Simulation summary

| Formula | Case | Functional | Remark | Result |
|---|---|---|---|---|
| a-InGaZnO4 (low density, 5.53 g/cc) | O atom (neighbours Ga at 1.81 Å (which has 4 O), Zn at 1.95 Å (5 O), In at 2.16 Å (5 O); 3.08 Å from the defect) at an O vacancy holding one H (charge +1; as H on metal; the missing O was bonded to 2 In, 1 Ga and 1 Zn; nearest metals Ga at 1.8 Å, In at 2.2 Å, In at 2.6 Å, Zn at 3.6 Å and Zn at 3.7 Å) | LAK on r²SCAN geometries | such values missed their lab check; a learned potential made the glass; includes a lasting rearrangement of the glass | ¹⁷O quadrupolar coupling constant C_Q 4.82 MHz; asymmetry ηQ of the quadrupole coupling tensor 0.82 |
| In-Ga-Zn oxide (amorphous, 2:1:2 metal atomic ratio) | O atom (bonded to 1 In, 1 Ga and 1 Zn at 1.82 to 2.19 Å), defect-free, quenched sample 1 | HSE06 on r²SCAN geometries | such values missed their lab check; a learned potential made the glass | ¹⁷O quadrupolar coupling constant C_Q -3.67 MHz |
| In-Ga-Zn oxide (amorphous, 3:1:1 metal atomic ratio) | O atom (bonded to 2 In and 1 Ga at 1.87 to 2.17 Å), defect-free, quenched sample 3 | HSE06 on r²SCAN geometries | such values missed their lab check; a learned potential made the glass | ¹⁷O quadrupolar coupling constant C_Q 5.11 MHz |
| amorphous In-Ga-Zn oxide (In:Ga:Zn = 1:3:2) | O atom (bonded to 2 In, 1 Ga and 1 Zn; 3.23 Å from the defect) at an O vacancy holding two H (charge +2; as one H on metal and a hydroxyl; the missing O was bonded to 2 In, 1 Ga and 1 Zn; nearest metals Ga at 1.7 Å, In at 2.2 Å, Zn at 2.6 Å, In at 2.7 Å and Ga at 3.7 Å) | HSE06 on r²SCAN geometries | such values missed their lab check; a learned potential made the glass | ¹⁷O quadrupolar coupling constant C_Q -2.86 MHz |
| amorphous In-Ga-Zn oxide (In:Ga:Zn = 1:2:1) | O atom (neighbours Ga at 1.85 Å (which has 4 O), Ga at 1.86 Å (4 O), Ga at 1.88 Å (5 O); 2.97 Å from the defect) at an O vacancy holding one H (charge +1; as H on metal; the missing O was bonded to 3 Ga; nearest metals Ga at 1.9 Å, Ga at 2.3 Å, Ga at 2.3 Å, Zn at 2.5 Å and Ga at 3.4 Å) | LAK on r²SCAN geometries | such values missed their lab check; a learned potential made the glass | ¹⁷O quadrupolar coupling constant C_Q 5.28 MHz; asymmetry ηQ of the quadrupole coupling tensor 0.43 |
| In-Ga-Zn oxide (amorphous, 1:1:2 metal atomic ratio) | O atom (bonded to 2 In, 1 Ga and 1 Zn; 3.37 Å from the defect) at interstitial H (charge -1; as a hydroxyl; nearest metals Zn at 2.3 Å, Zn at 2.3 Å, Ga at 2.5 Å, Ga at 2.8 Å and In at 3.0 Å) | r²SCAN | such values missed their lab check; a learned potential made the glass; metals trap two of the electrons, and in HSE06 such forms are almost never as stable as charge +1 | ¹⁷O quadrupolar coupling constant C_Q 2.33 MHz; asymmetry ηQ of the quadrupole coupling tensor 0.46 |
| In-Ga-Zn oxide (amorphous, 5:1:3 metal atomic ratio) | O atom (bonded to 4 In; 2.87 Å from the defect) at interstitial H (charge -1; as H on metal; nearest metals Zn at 1.6 Å, Zn at 1.7 Å, Zn at 2.9 Å, In at 2.9 Å and Ga at 3.0 Å) | HSE06 on r²SCAN geometries | such values missed their lab check; a learned potential made the glass; usually not the lowest form at this charge; the sign means little, as η is near 1 | ¹⁷O quadrupolar coupling constant C_Q -1.46 MHz |
| In-Ga-Zn oxide (amorphous, 2:1:3 metal atomic ratio) | O atom (bonded to 2 In and 2 Zn; 3.06 Å from the defect) at an O vacancy holding one H (charge -1; as H on metal; the missing O was bonded to 1 In, 2 Ga and 1 Zn; nearest metals Ga at 1.3 Å, In at 1.7 Å, Zn at 2.7 Å, Ga at 3.1 Å and Zn at 3.3 Å) | HSE06 on r²SCAN geometries | such values missed their lab check; a learned potential made the glass; metals trap two of the electrons, and in HSE06 such forms are almost never as stable as charge +1; the sign means little, as η is near 1 | ¹⁷O quadrupolar coupling constant C_Q -2.07 MHz |
| In-Ga-Zn oxide (amorphous, 2:1:1 metal atomic ratio) | O atom (bonded to 2 In and 2 Zn; 3.62 Å from the defect) at an O vacancy holding one H (charge -1; as H on metal; the missing O was bonded to 2 In and 2 Zn; nearest metals Zn at 1.5 Å, In at 2.1 Å, In at 2.2 Å, Zn at 2.4 Å and In at 3.4 Å) | HSE06 on r²SCAN geometries | such values missed their lab check; a learned potential made the glass; it may ionize in a larger cell; metals trap two of the electrons, and in HSE06 such forms are almost never as stable as charge +1 | ¹⁷O quadrupolar coupling constant C_Q 3.08 MHz |
| In-Ga-Zn oxide (amorphous, 2:3:1 metal atomic ratio) | O atom (bonded to 1 In and 2 Ga; to 1 In, 2 Ga and 1 Zn without the defect; 2.12 Å from the defect) at an O vacancy (charge +2; the missing O was bonded to 1 In and 2 Ga; nearest metals In at 2.1 Å, Ga at 2.3 Å, Ga at 2.5 Å, Ga at 2.6 Å and Ga at 3.5 Å) | LAK on r²SCAN geometries | such values missed their lab check; a learned potential made the glass | ¹⁷O quadrupolar coupling constant C_Q 3.67 MHz |
| In-Ga-Zn oxide (amorphous, 3:1:2 metal atomic ratio) | O atom (bonded to 2 In and 1 Zn; 3.18 Å from the defect) at interstitial H (charge -1; as H on metal; nearest metals Zn at 1.7 Å, Zn at 1.7 Å, In at 3.0 Å, In at 3.2 Å and Ga at 3.3 Å) | r²SCAN | such values missed their lab check; a learned potential made the glass; the structure isn't a minimum in HSE06; usually not the lowest form at this charge; includes a lasting rearrangement of the glass | ¹⁷O quadrupolar coupling constant C_Q 4.03 MHz; asymmetry ηQ of the quadrupole coupling tensor 0.83 |
| amorphous In-Ga-Zn oxide (In:Ga:Zn = 4:2:3) | O atom (bonded to 4 In; 2.84 Å from the defect) at an O vacancy (charge 0; the missing O was bonded to 3 In; nearest metals In at 1.5 Å, In at 2.1 Å, In at 2.5 Å, Zn at 2.8 Å and Zn at 3.3 Å) | LAK on r²SCAN geometries | such values missed their lab check; a learned potential made the glass | ¹⁷O quadrupolar coupling constant C_Q -2.81 MHz |
| In-Zn-O in the amorphous phase (In:Zn at. ratio 1:1) | O atom (bonded to 2 In and 2 Zn; 2.92 Å from the defect) at an O vacancy (charge +2; the missing O was bonded to 3 In and 1 Zn; nearest metals Zn at 2.1 Å, In at 2.4 Å, In at 2.6 Å, In at 2.7 Å and Zn at 2.8 Å) | HSE06 on r²SCAN geometries | such values missed their lab check; a learned potential made the glass | ¹⁷O quadrupolar coupling constant C_Q -1.84 MHz |
| Ga-Zn-O in the amorphous phase (Ga:Zn at. ratio 1:1) | O atom (bonded to 1 Ga and 3 Zn; 2.98 Å from the defect) at an O vacancy holding one H (charge +1; as H on metal; the missing O was bonded to 3 Ga; nearest metals Ga at 1.7 Å, Ga at 2.0 Å, Ga at 2.7 Å, Zn at 3.2 Å and Zn at 3.2 Å) | HSE06 on r²SCAN geometries | such values missed their lab check; a learned potential made the glass | ¹⁷O quadrupolar coupling constant C_Q 2.42 MHz |
| Ga-Zn-O in the amorphous phase (Ga:Zn at. ratio 1:5) | O atom (bonded to 1 Ga and 2 Zn at 1.79 to 1.91 Å), defect-free, quenched sample 1 | LAK on r²SCAN geometries | such values missed their lab check; a learned potential made the glass | ¹⁷O quadrupolar coupling constant C_Q 3.27 MHz |
| In-Zn-O in the amorphous phase (In:Zn at. ratio 1:3) | O atom (bonded to 1 In and 4 Zn at 1.98 to 2.29 Å), defect-free, quenched sample 2 | HSE06 on r²SCAN geometries | such values missed their lab check; a learned potential made the glass | ¹⁷O quadrupolar coupling constant C_Q -1.75 MHz |
| amorphous In-Zn oxide (In:Zn = 2:1) | O atom (bonded to 3 In and 1 Zn at 2.02 to 2.26 Å), defect-free, quenched sample 2 | r²SCAN | such values missed their lab check; a learned potential made the glass | ¹⁷O quadrupolar coupling constant C_Q 2.85 MHz; asymmetry ηQ of the quadrupole coupling tensor 0.47 |